Computed values

When ZrSnSi2CGe3 (Cm) is calculated with PET-MAD-S 1.6 (machine-learned potential), the bulk modulus is 80 GPa.

We ran PET-OMAD-S (machine-learned potential) on MgAgAs-type LuNiSb (P = 2 GPa) and found that its bulk modulus is 103 GPa.